{"formula": "MnFe2In", "sg": "Fm-3m, cubic", "xc": "DFT-PBEsol", "volume [Å³/atom]": 12.7}
{"formula": "Co2Ge2Si", "sg": "P-3m1", "xc": "r²SCAN-L", "volume [Å³/atom]": 13.1}
{"formula": "Ba2SnOS3", "sg": "Immm, orthorhombic", "xc": "PBEsol+U", "volume [Å³/atom]": 23.7}
{"formula": "Sn4TiS4Se6", "sg": "P3m1, trigonal", "case": "under 2 GPa", "xc": "rVV10", "volume [Å³/atom]": 23.6}